{"formula": "Hf3TiCN3", "sg": "Pm-3m", "xc": "hybrid DFT (HSE06)", "electronic density of states near the Fermi level (within about 0.2 eV) [states/eV per atom]": 0.266}
{"formula": "In7NAs6", "sg": "#146", "xc": "DFT (PBEsol)", "remark": "without LO-TO splitting", "top zone-centre optical mode [1/cm]": 457}
{"formula": "BiCa2Sb2", "sg": "#71", "case": "-1.2% equibiaxial strain in (100)", "xc": "DFT (PBEsol)", "remark": "without LO-TO splitting", "top zone-centre optical mode [1/cm]": 193}
{"formula": "Ru2VSi", "sg": "#225", "case": "P = 10 GPa", "xc": "vdW-DF-cx", "remark": "not the ground state", "lowest optical phonon frequency at Γ (imaginary shown as negative) [1/cm]": 248.7}